First-principles data

compound, space group, case, method, remark, specific surface energy [J m-2]
Ge₂Si₅C, "Cm, monoclinic", "(010) slab, 5.5 Å film", r2SCAN+D3(BJ)+SOC, doubtful: it includes the strain energy of another functional's geometry, 1.26
RuSn2, I4/mcm, "(100) surface, 12.7 Å film", HSE06, doubtful: it includes the strain energy of another functional's geometry, 1.26
Fe₇Co₂, "P-3m1, trigonal", "(10-10) slab, 6.9 Å film", HSE06, doubtful: it includes the strain energy of another functional's geometry, 2.41
Ca₂Al₃, "Fdd2, orthorhombic", "(100) slab, 12.7 Å film", r2SCAN, -, 0.92
Sc₃GeN, "P4/mbm, tetragonal", "(101) slab, 7.1 Å film", N12, doubtful: it includes the strain energy of another functional's geometry, 1.71
HfTi3P2, I4mm, "(100) surface, 3.6 Å film", PBEsol, -, 2.22
Ca₃PdIn₃Sn₂, "P-62m, hexagonal", "(10-10) slab, 19.6 Å film", r2SCAN, -, 0.80
TaCu₅, "P4/mmm, tetragonal", "(101) slab, 7.8 Å film", MACE-MPA-0 (machine-learned potential), -, 1.57
Co₂NiAg, "P4mm, tetragonal", "(110) slab, 3.7 Å film", MACE-MPA-0 (machine-learned potential), -, 1.71
Zr₄TiIn₃, "I4/mmm, tetragonal", "(100) slab, 10.8 Å film", PBEsol, -, 1.56
Nb₄WSi₃, "I4/mcm, tetragonal", "(101) slab, 11.2 Å film", HISS, doubtful: it includes the strain energy of another functional's geometry, 2.56
rock-salt potassium bromide, "Fm-3m, cubic", "(001) slab, 9.8 Å film", PET-OMat-S (machine-learned potential), -, 0.10
CsCuCoS₂, "I-4m2, tetragonal", "(100) slab, 3.8 Å film", r2SCAN, doubtful: it includes the strain energy of another functional's geometry, 0.42
ScRhCu₂, "I4/mmm, tetragonal", "(100) slab, 3.7 Å film", LDA, -, 2.22
MnRh₅In₄, "P4/mmm, tetragonal", "(110) slab, 6.7 Å film", HSE06, doubtful: it includes the strain energy of another functional's geometry, 1.46
Fe₃Pt, "P6₃/mmc, hexagonal", "(0001) slab, 10.6 Å film", PBEsol, -, 2.19
orthorhombic lanthanum yttrium oxide, -, "(001) slab, 5.8 Å film", r2SCAN, -, 1.25
HgZn₄S₂Te₃, "R3m, rhombohedral", "(11-20) slab, 4.1 Å film", HSE06, doubtful: it includes the strain energy of another functional's geometry, 0.10
Pb₄Cd₂S₃Se₃, "C2/m, monoclinic", "(010) slab, 12.4 Å film", r2SCAN, -, 0.32
Nb₂Fe, "I4/mcm, tetragonal", "(100) slab, 6.0 Å film", PET-OMat-S (machine-learned potential), -, 2.35
VSn₂, "P6₄22, hexagonal", "(0001) slab, 7.3 Å film", HSEsol, doubtful: it includes the strain energy of another functional's geometry, 0.61
Al₄NP₃, "R3m, rhombohedral", "(11-20) slab, 7.4 Å film", BEEF-vdW, doubtful: it includes the strain energy of another functional's geometry, 0.63
K2TeBr4I2, C2/m, "(001) surface, 19.3 Å film", r2SCAN+SOC, doubtful: it includes the strain energy of another functional's geometry, 0.06
Cd₂HgZn₂Se₅, "R3m, rhombohedral", "(11-20) slab, 4.2 Å film", MACE-MPA-0 (machine-learned potential), -, 0.17
Cd₅S₃Se₂, "Cm, monoclinic", "(010) slab, 4.2 Å film", PET-MAD-S 1.6+D3(BJ) (machine-learned potential), -, 0.46
TiIn, Pmma, "(001) surface, 10.2 Å film", LDA, doubtful: it includes the strain energy of another functional's geometry, 1.44
MnCo₅Ga₂, "I4/mmm, tetragonal", "(100) slab, 8.0 Å film", HISS, doubtful: it includes the strain energy of another functional's geometry, 1.23
HfZr2N, Immm, "(010) surface, 6.6 Å film", r2SCAN, -, 1.81
AgZn₄, "C2/m, monoclinic", "(001) slab, 11.6 Å film", r2SCAN+D4, -, 1.13
Sc₂Zn₂Sn, "P4/mbm, tetragonal", "(100) slab, 13.6 Å film", HSE06, doubtful: it includes the strain energy of another functional's geometry, 1.26
ZrNiGe, "Pnma, orthorhombic", "(001) slab, 10.9 Å film", PET-OMAD-S (machine-learned potential), -, 2.36
SrCa₃Ge₂, "Pmc2₁, orthorhombic", "(110) slab, 8.5 Å film", HSE12s, doubtful: it includes the strain energy of another functional's geometry, 0.74